Calculated properties

## Fe9NbO16 in Pc
r2SCAN+U results
E$_f$: -1.83 eV atom⁻¹

## CrNbVO$_6$ in Pna2$_1$, orthorhombic
r2SCAN+U results
E$_f$: -2.65 eV atom⁻¹

## Rb$_2$ZnCo$_2$Se$_4$ in P4$_2$/nnm, tetragonal
DFT (r2SCAN) results
E$_f$: -0.82 eV atom⁻¹

## Cs4CuO3 in C2/m
DFT (r2SCAN) results
E$_f$: -1.05 eV atom⁻¹

## TiF$_4$ in P2$_1$/m, monoclinic, spin-unpolarized
r2SCAN+rVV10 results
E$_f$: -3.64 eV atom⁻¹
experiment: TiF4 (Pnma): formation enthalpy -1650.1 kJ/mol (298 K)

## Ca$_5$CdSn$_3$ in P6$_3$/mcm, hexagonal
DFT (r2SCAN) results
E$_f$: -0.64 eV atom⁻¹

## Mn$_2$TlSbTe in I4mm, tetragonal
DFT (r2SCAN) results
E$_f$: -0.34 eV atom⁻¹

## NbCl$_2$F$_2$ in Immm, orthorhombic
r2SCAN+rVV10 results
E$_f$: -2.47 eV atom⁻¹

## InNbMo$_2$S$_6$ in P$\bar{6}$2m, hexagonal
r2SCAN+rVV10 results
E$_f$: -1.00 eV atom⁻¹

## CuHgSBr in Pmma
r2SCAN+rVV10 results
E$_f$: -0.36 eV atom⁻¹

## ordered BeBr$_{0.5}$Cl$_{1.5}$ in Pc, monoclinic
hybrid DFT (HSE06) results
E$_f$: -1.42 eV atom⁻¹

## Hf$_2$Zr in Pmmm, orthorhombic
DFT (r2SCAN) results
E$_f$: 0.00 eV atom⁻¹

## KSr$_2$BiTe$_4$ in P4/mmm, tetragonal
DFT (r2SCAN) results
E$_f$: -1.24 eV atom⁻¹

## Cr$_4$OS$_5$ in C2, monoclinic
DFT (r2SCAN) results
E$_f$: -1.15 eV atom⁻¹

## enargite-type Cu$_3$PS$_4$
r2SCANh results
E$_f$: -0.41 eV atom⁻¹

## MnReO$_2$Cl$_4$ in I4/m, tetragonal
r2SCAN+rVV10 results
E$_f$: -1.35 eV atom⁻¹

## Na$_2$AgSb in Cmcm, orthorhombic
DFT (r2SCAN) results
E$_f$: -0.45 eV atom⁻¹

## CmPt in Cmcm, orthorhombic
DFT (r2SCAN) results
E$_f$: -1.23 eV atom⁻¹

## LaLuSe$_3$ in Pnma, orthorhombic
r2SCAN+rVV10 results
E$_f$: -2.22 eV atom⁻¹

## CaYRu$_2$B$_4$ in Pmn2$_1$, orthorhombic
DFT (r2SCAN) results
E$_f$: -0.49 eV atom⁻¹

## NaVWCl$_6$ in P$\bar{3}$1c, trigonal
r2SCAN+U+rVV10 results
E$_f$: -1.45 eV atom⁻¹

## CaAu$_3$Al$_2$ in P6/mmm, hexagonal
DFT (r2SCAN) results
E$_f$: -0.58 eV atom⁻¹

## KLaSn$_2$O$_6$ in I$\bar{4}$2m, tetragonal
r2SCAN+rVV10 results
E$_f$: -2.42 eV atom⁻¹

## BaPb2Sb2 in P-3m1
optB86b-vdW results
E$_f$: -0.45 eV atom⁻¹